Calculated properties

r2SCAN+rVV10 gives a neutral carbon-site vacancy in C6H8CoO4 (#15) (8f position, fractional coordinates 0.14, 0.36, 0.06, carbon-rich environment) a formation energy before geometry optimization of 9.21 eV and a variation of the total magnetic moment of 0.0 μ_B. r²SCAN gives a neutral magnesium-site vacancy in MgCu2 Laves phase (μ_Mg at the Mg-rich limit) a formation energy before geometry optimization of 1.78 eV and a variation of the total magnetic moment of 0.0 μ_B. r²SCAN predicts that a neutral Ni vacancy in half-Heusler TiNiSn (F-43m) (Ni-rich) has a formation energy before geometry optimization of 2.40 eV and a variation of the total magnetic moment of 0.0 μ_B. r²SCAN predicts that a neutral palladium-site vacancy in VPd2 (#71) (μ_Pd at the Pd-rich limit) has a formation energy before geometry optimization of 2.17 eV and a variation of the total magnetic moment of 0.2 μ_B. r2SCAN+rVV10 gives a neutral La vacancy in La2Nd2H (P4/mmm) (La-rich) a formation energy before geometry optimization of 1.80 eV. r²SCAN gives a neutral platinum-site vacancy in YPt4In4 (#194) (under Pt-rich growth conditions, lattice site 4f (1/3, 2/3, 0.09)) a formation energy before geometry optimization of 1.70 eV and a variation of the total magnetic moment of 0.0 μ_B. r2SCAN+rVV10 gives a neutral bismuth-site vacancy in Sr5Bi3 (#193) (μ_Bi at the Bi-rich limit) a formation energy before geometry optimization of 3.78 eV and a variation of the total magnetic moment of 0.6 μ_B. r²SCAN predicts that a neutral silver-site vacancy in Ag3Ga2AlSe6 (#82) (2c site (0, 0.5, 0.25), under Ag-rich conditions) has a formation energy before geometry optimization of 1.07 eV. r²SCAN gives a neutral Ba vacancy in Ba2AgZn4Ga3 (P-4m2) (Ba-rich) a formation energy before geometry optimization of 3.48 eV and a variation of the total magnetic moment of 0.0 μ_B. r²SCAN gives a neutral Ge vacancy in Co2Ga2Ge (P-3m1) (Ge-rich) (remark: ends as Co on Ge's site beside a vacancy of Co) a formation energy before geometry optimization of 2.20 eV. r2SCAN+rVV10 predicts that a neutral cesium-site vacancy in Cs6GaSb3 (#11) (in the cesium-rich limit, 2e position at fractional coordinates 0.74, 0.25, 0.22) has a formation energy before geometry optimization of 1.60 eV and a variation of the total magnetic moment of 0.9 μ_B. r2SCAN+rVV10 predicts that a neutral selenium-site vacancy in AsSe2 (#5) (4c site (0.09, 0.37, 0.57), under Se-rich conditions) has a formation energy before geometry optimization of 1.61 eV and a variation of the total magnetic moment of 0.0 μ_B. r²SCAN gives a neutral manganese-site vacancy in hexagonal Mn3Ga (μ_Mn at the Mn-rich limit) a formation energy before geometry optimization of 1.12 eV and a variation of the total magnetic moment of -4.2 μ_B. r²SCAN gives a neutral Ta vacancy in L12 TaIr3 (Pm-3m) (Ta-rich) a formation energy before geometry optimization of 5.14 eV and a variation of the total magnetic moment of 0.0 μ_B. r²SCAN gives a neutral copper-site vacancy in Cu5Sn2S7 (#5) (4c site (0.15, 0.99, 0.43), under Cu-rich conditions) a formation energy before geometry optimization of 1.10 eV and a variation of the total magnetic moment of 0.0 μ_B. r²SCAN predicts that a neutral niobium-site vacancy in Nb2Pt3 (#71) (μ_Nb at the Nb-rich limit) has a formation energy before geometry optimization of 3.06 eV and a variation of the total magnetic moment of 0.0 μ_B. r2SCAN+rVV10 gives a neutral selenium-site vacancy in AgIn3P2Se2 (#115) (μ_Se at the Se-rich limit) a formation energy before geometry optimization of 3.30 eV and a variation of the total magnetic moment of 0.0 μ_B. r²SCAN gives a neutral zirconium-site vacancy in Zr4Co4Si7 (#139) (8i site at (0.2, 0, 0), Zr-rich conditions) a formation energy before geometry optimization of 4.00 eV and a variation of the total magnetic moment of 0.0 μ_B. r2SCAN+rVV10 gives a neutral calcium-site vacancy in Ca3In2As4 (#58) (4g (0.28, 0.2, 0), calcium-rich growth) a formation energy before geometry optimization of 4.38 eV and a variation of the total magnetic moment of 0.0 μ_B. r²SCAN predicts that a neutral Ge vacancy in HoPd2Ge2 (I4/mmm) (Ge-rich) has a formation energy before geometry optimization of 2.10 eV and a change in total magnetic moment excluding 4f moments of 0.0 μ_B. r²SCAN gives a neutral oxygen-site vacancy in mullite-type Bi2Ga4O9 (8i site at (0.13, 0.79, 0.24), O-rich conditions) a formation energy before geometry optimization of 4.84 eV and a variation of the total magnetic moment of 0.0 μ_B. r²SCAN gives a neutral strontium-site vacancy in Sr2Cu3O5 (#65) (μ_Sr at the Sr-rich limit) a formation energy before geometry optimization of 8.48 eV and a variation of the total magnetic moment of 0.0 μ_B. r²SCAN gives a neutral yttrium-site vacancy in YAl3O6 (#15) (μ_Y at the Y-rich limit) a formation energy before geometry optimization of 16.20 eV and a variation of the total magnetic moment of 3 μ_B. r²SCAN gives a neutral Zn vacancy in Nb3Zn3N (Fd-3m) (site 16c at 0 0 0, Zn-rich) a formation energy before geometry optimization of 2.37 eV and a variation of the total magnetic moment of 0.0 μ_B.